## elementary step COH* → CO* + H* on D0₂₃-type ZrAl<sub>3</sub>(110) with Al termination
RPBE//rev-vdW-DF2 results
remark: not checked against measurements
energy of reaction with all species adsorbed separately: -1.16 eV

## monoclinic HfO<sub>2</sub> [P2<sub>1</sub>/c], lutetium–sulfur defect pair (Lu<sub>Hf</sub>–S<sub>O</sub>), charge 0, spin 1/2, on the O site with 3 Hf at a mean 2.08 Å, about C1 symmetry, nucleus: O with 3 Hf at 2.08 to 2.15 Å, 2.57 Å from the atom with the most spin
DD-PBE0 on HSE06 geometries results
remark: this charge is never the stable one
¹⁷O isotropic hyperfine coupling constant: -6.92 MHz
uniaxial hyperfine constant b of the oxygen-17 nucleus (A∥ = a + 2b): -5.08 MHz
quadrupolar coupling constant χ of oxygen-17: -1.36 MHz
N↑ − N↓ in the atom's Voronoi cell: 0.030 electrons

## saturated AlN(10-10) with one Al–NH<sub>2</sub> bond per topmost Al and one N–H bond per topmost N, band of the symmetric N-H stretch of weakly hydrogen-bonded NH2 bonded to Al (2 modes per cell) at the reacting site before the step N-H* + N-Hf(NH2)3* → (N)2Hf(NH2)2* + NH3 (earlier: HfCl4 binds at N-H and loses Cl as HCl, then NH3 replaces the grafted group's Cl with NH2, releasing HCl (three times)), 0.9 nm² per periodic cell
r2SCAN+rVV10 results
lowest harmonic frequency in the band: 3460 1/cm
ω<sub>harm</sub> (highest mode of the band): 3490 1/cm

## rhombohedral LaAlO<sub>3</sub> [R-3c], migration of the bromine interstitial, path: the lowest for long-range travel, charge -1
HSE06 results
remark: an unconfirmed saddle; not checked against measurements
migration energy ΔE<sub>m</sub>: 1.43 eV

## intermediate formed during Sc–O scission of the Sc<sub>2</sub>O<sub>3</sub> model cluster ScCl<sub>2</sub>(H<sub>2</sub>O)-OSc(OH)<sub>2</sub>(H<sub>2</sub>O) by aqueous HF, 3 further explicit waters, etchant at 1 mol/L, a path on which the metal first binds the new group; at this point: with the bond whole and a new group other than water on the metal
B3LYP-D4/C-PCM results
interatomic distance r(Sc-O) for the bond to the departing group: 2.109 angstrom
new Sc–F bond length: 1.936 angstrom
angle θ between the newly formed bond and the bond to the leaving group (LG): 94 deg

## oxygen transfer from adsorbed HCHO to the N-terminated ε-TaN(10-11) surface to form adsorbed CH<sub>2</sub>
RPBE//rev-vdW-DF2 results
activation energy from the adsorbed reactant: 0.87 eV
E<sub>a</sub>,app (from the gas-phase reactant): -1.53 eV

## O interstitial in amorphous Ga-Zn-O (Ga:Zn = 1:2), averaged over sites
HSE06 (relaxed in HSE06) + transition-state theory with r2SCAN prefactors results
remark: a learned potential made the glass; not checked against measurements; it may sooner change its charge at most sites; a lower hop is often missed
log₁₀ of the minimum-barrier O–O bond-hopping rate to another pair of O (per s), charge 0, at 100 °C: -7.0
log₁₀ of the minimum-barrier O–O bond-hopping rate to another pair of O (per s), charge 0, at 250 °C: -1.2
log₁₀ of the minimum-barrier O–O bond-hopping rate to another pair of O (per s), charge 0, at 400 °C: 2.0

## Ge(111):Cl with one Cl on every top-layer Ge atom, plus 6.4 adsorbed Cl per nm², 1.25 nm² slab cell
r2SCAN+rVV10 results
remark: a rebuilt layer, which a real surface needn't reach
mean Bader charge of added Cl bonded to 1 Ge: -0.51 e
mean Cl-Ge bond length for added Cl bonded to 1 Ge: 2.150 angstrom

## gaseous Cu(nacnac)(OH2)⁺, doublet, cation of: aqua(N,N'-dimethyl-2,4-pentanediiminato)copper
ωB97X-D3(BJ) results
remark: a structure keeps a stray imaginary mode
Hirshfeld partial charge on copper: 0.37 e
Hirshfeld charge on the N,N'-dimethyl-2,4-pentanediiminato ligand: 0.45 e
Hirshfeld group charge of the coordinated H₂O: 0.18 e
Hirshfeld spin population on the Cu atom: 0.05
Hirshfeld spin population on the N,N'-dimethyl-2,4-pentanediiminato ligand: 0.95
Hirshfeld spin population on the aqua ligand: 0.0

## bare W(110), band of the skeletal bend at CH bonded to two C and Ru (the lower in wavenumber of 2 such; 2 modes per cell) at the reacting site after the step RuCp2 → Ru(C5H5)* + C5H5*, 1.1 nm² cell
rev-vdW-DF2 results
remark: not checked against measurements; the product may have lower forms
absolute IR intensity A per cell (E-field perpendicular to the surface): 0.0 km/mol

## monoclinic ZrO<sub>2</sub> [P2<sub>1</sub>/c], titanium–oxygen defect pair (Ti<sub>Zr</sub>–O<sub>i</sub>), charge +1, spin 1/2, about C1 symmetry, nucleus: O with 3 Zr at 2.05 to 2.15 Å and 1 O at 2.36 Å, 2.36 Å from the atom with the most spin
r2SCAN on HSE06 geometries results
quadrupolar coupling constant χ of oxygen-17: 0.93 MHz
N↑ − N↓ in the atom's Voronoi cell: 0.090 electrons

## W on Zn's site with added H near the interface of amorphous HfO2 on amorphous InGaZn4O7, 0.3 Å into the amorphous HfO2 from interface 1
HSE06 results
remark: one site in one model
total spin magnetic moment (q = +3): 0.00 μ_B

## Hf(cyclo[CCHCHCHCH])(CH3)2Cp adsorbed on Hf/N-terminated HfN(100)
optB88-vdW//rev-vdW-DF2 results
remark: the same calculation in rev-vdW-DF2 missed its lab check
formation energy w.r.t. Hf(s) + CH<sub>4</sub>(g) + H<sub>2</sub>(g): 8.07 eV

## unpassivated clean InP(110) surface, reaction Bi (adatom) + P (top layer) → Bi (top layer) + P (adatom) (an adatom's exchange into the top layer), in-plane supercell area 1.47 nm²
r2SCAN+rVV10 results
E<sub>ZPE</sub>(TS) − E<sub>ZPE</sub>(initial state): -0.03 eV

## the reaction CH3CH* → CH2CH* + H* on Al/Ru-terminated RuAl(110)
RPBE//rev-vdW-DF2 results
activation energy from the adsorbed reactant: 0.14 eV

## pristine (110) facet of InP, reaction H2O(g) → OH* + H* (dissociative adsorption; OH goes to the In atom and H to the P atom) at two bonded surface atoms (bare In and bare P), A<sub>cell</sub> = 1.47 nm²
r2SCAN+rVV10 results
final length of the O-In bond formed in the reaction: 2.20 angstrom
final length of the H-P bond formed in the reaction: 1.42 angstrom

## NaCl-type MgO supercell (16 f.u.) with 2 Sc and 2 Li substituting for Mg, lowest-energy configuration in the search, zero-stress geometry, symmetry C2/m
r2SCAN+rVV10 results
remark: not checked against measurements
average distance from Mg to its bonded neighbors: 2.097 angstrom
shortest nearest-neighbour bond length at Mg sites: 2.051 angstrom
effective coordination number (ECN) of magnesium: 6
largest deviation of Mg from its ideal lattice site: 0.06 angstrom
average distance from Sc to its bonded neighbors: 2.098 angstrom
shortest nearest-neighbour bond length at Sc sites: 2.031 angstrom

## Hf single atom on defective free-standing 1H-WSe<sub>2</sub> monolayer with a seven-atom vacancy (1 W + its 6 Se neighbours)
HSE06+rVV10 on r2SCAN+rVV10 geometries results
remark: not checked against measurements; may not be converged; the empty opening is metastable; leaving the opening costs more; this method shows no barrier at that structure
penetration barrier through the sheet from the landing site: -0.13 eV

## isolated W adatom on Ir(110)
transition-state theory on RPBE with PBEsol's prefactor results
remark: the same calculation in r2SCAN+rVV10 missed its lab check on barriers
adatom hop rate per path along the second-easiest diffusion direction at 25 °C: 1e-19 s⁻¹
adatom hop rate per path along the second-easiest diffusion direction at 100 °C: 1.9e-13 s⁻¹
adatom hop rate per path along the second-easiest diffusion direction at 250 °C: 2.6e-06 s⁻¹
adatom hop rate per path along the second-easiest diffusion direction at 400 °C: 0.023 s⁻¹

## α-cristobalite SiO2(101) with 4.9 single silanols per nm², reaction O-SiMe(NMe2)2* + NH3 → O-SiMe(NH2)(NMe2)* + HNMe2 (co-reactant's ligand exchange; following O-H* + SiMe(NMe2)3 → O-SiMe(NMe2)2* + HNMe2; the grafted Si is bonded to one O of the surface), 1.63 nm² cell
HSE06-D3(BJ)//r2SCAN+rVV10 results
remark: r2SCAN+rVV10 missed its lab check on barriers; a higher saddle may lie on the way; a lower path may exist
intrinsic activation energy (adsorbed state to transition state): 1.78 eV
transition state energy E<sub>TS</sub> referenced to the non-interacting reactants: 1.11 eV
back-reaction barrier from the surface-bound products: 1.50 eV

## clean (110) surface of InAs, surface In atom (bonded to 3 As, and to Cl of the adsorbate; 0.3 Å below the adsorbate-free surface's top heavy atom) beside the adsorbed product of the step MoO2Cl2 → MoO2Cl* + Cl*, adsorbed at a surface density of 0.64 × 10¹⁴ per cm²
r2SCAN+rVV10 results
remark: the product may have lower forms
length of the shortest indium–arsenic bond: 2.60 angstrom
longest In-As bond distance: 2.82 angstrom
surface–adsorbate In–Cl bond length: 2.38 angstrom

## amorphous Al2O3 with 7.2 OH per nm², C atom (bonded to O and 3 C; one of 4 alike) of intact adsorbed Hf(OtBu)4, coverage 0.45 per nm²
HSE06 ΔSCF on r2SCAN+rVV10 geometries results
remark: not checked against measurements; one small patch, and a learned potential made the glass; the surface is metastable, as it has a lower form; partly dissociated, with a bond stretched by over 18%; a bond of the surface opens
core-level C 1s binding-energy shift (relative to C bonded to O and 3 C in gaseous Hf(OtBu)4): -0.41 eV

## Si(OH)<sub>3</sub>–SbH<sub>2</sub> cluster model of Sb-doped silicon with its Si–Sb bond cleaved by OH⁻ in aqueous solution, 3 additional explicit water molecules, 1 M etchant, associative mechanism
LC-ωPBE-D3(BJ)/SMD//B3LYP-D4 results
remark: this method missed its lab check; in ωB97M-V/SMD it lies below a neighboring minimum, so is no barrier from that side
ΔG of TS2 vs. separated reactants (Si–Sb cleavage, 25 °C): 7.6 kJ/mol

## clean Rh(100) surface after uptake of 27.9 F atoms/nm², reaction HF(g) → F(surface) + 1/2 H2(g), 1.15 nm² slab cell
r2SCAN+rVV10 results
remark: this method missed its lab check; a rebuilt layer, which a real surface needn't reach; its electronic state is in doubt; r2SCAN+rVV10's magnetism here may be an artefact
average reaction energy from zero to this coverage: 0.35 eV

## oxidative addition IrCl(CO)<sub>3</sub>(g) + CH<sub>4</sub>(g) → IrH(CH<sub>3</sub>)Cl(CO)<sub>3</sub>(g)
PBE0-D3(BJ)//ωB97X-D3(BJ) results
remark: the same calculation in ωB97M-V missed its lab check on transition metals' reaction enthalpies
ΔH of reaction at 298 K: 48.1 kJ/mol

## Al3Hf [I4/mmm], free-standing 0.45 nm thick (101) film, D022 structure, 5 atomic layers, both faces Al-terminated and cut 0.90 Å above the next Al layer
PBEsol on rescaled r2SCAN geometries results
g(E<sub>F</sub>), electronic density of states per atom at the Fermi level: 0.548 states/(eV atom)

## an extra Zn atom in amorphous SiOCN with 11% H, charge 0, mean over cells' lowest sites
HSE06 on r2SCAN geometries results
remark: not checked against measurements; the glass is a bond-switching model
formation energy with μ_Zn set to the energy of an isolated Zn atom: -0.67 eV

## borosilicate glass B-O scission by H<sub>3</sub>PO<sub>4</sub> (aqueous, cluster model BF<sub>2</sub>-OSi(OH)<sub>3</sub>), 3 additional explicit water molecules, 1 M etchant, associative mechanism
PBE0-D3(BJ)/SMD//B3LYP-D4 results
remark: this method missed its lab check
Gibbs free energy of the intermediate (adduct) relative to the separated reactants at 25 °C: -36.8 kJ/mol

## SrTiO<sub>3</sub> perovskite, (110) film at -2% biaxial strain, space group Imma, pseudocubic axes a ≤ b
LDA results
remark: the same calculation in r2SCAN+rVV10 missed its lab check; functionals disagree on whether it's polar; r2SCAN+rVV10 missed a lab check of how strain shifts anatase's soft mode; omits the quantum motion that keeps real SrTiO3 non-polar
soft-mode fraction of the ionic dielectric constant along a: 0.50
soft-mode dielectric strength normalised to the sum over all polar phonons (E ∥ b): 0.50

## aqueous cleavage of the In-O bond of In(OH)2(H2O)-OGa(OH)2(H2O) (a cluster model of an oxide of In, Ga, Zn or Sn, such as IGZO or ITO) by H2O2 (keeping its O-O bond), 1 M etchant, 3 more waters treated explicitly, bond from the metal to the incoming group forms first
r2SCAN-D4/SMD//B3LYP-D4 results
remark: this method missed its lab check; the metal has fewer neighbors than in many solids, so may react far more easily than its film; the metal may hold too few waters; ωB97M-V's barriers on metals are below measured ones; forms with a further bridge, which can be much lower, were left out
ΔG‡ at 25 °C (maximum rise in G from the reactants or any prior minimum): 37.2 kJ/mol
log10 of the Eyring rate constant per bond (s⁻¹) at 25 °C and 1 M etchant: 6.3

## (0001)-oriented wurtzite Al<sub>0.86</sub>B<sub>0.14</sub>N between shorted (111)-oriented platinum electrodes, thickness 8 cation planes, cation-ordered alloy (zigzag chains of the less abundant cation), fcc-Pt strained in plane to the ferroelectric, atomically sharp interfaces, monodomain
HSE06 band edges on the r2SCAN+rVV10 line-up results
remark: this method missed its lab check; an electrode reconstructed
n-type Schottky barrier with polarisation pointing away from the interface: 3.96 eV
n-type SBH (polarization into the interface): 3.91 eV
Φ<sub>p</sub> (P pointing away from the interface): 1.95 eV
p-type SBH (polarization into the interface): 1.99 eV

## one added water molecule, intact or split into two hydroxyls, in amorphous In-Ga oxide (In:Ga = 1:5), at a site beside a void where it rests at charge 0 as two hydroxyls, with O bonded to Ga at 1.94 Å, In at 2.18 Å, In at 2.62 Å, and O bonded to Ga at 2.06 Å, In at 2.15 Å, Fermi level at the conduction band minimum, against water vapour
DD-PBE0 results
remark: a learned potential made the glass; not checked against measurements, and a related check on crystals missed; without dispersion; one site in one model; includes a lasting rearrangement of the glass
E<sub>f</sub> (q = 0): -0.60 eV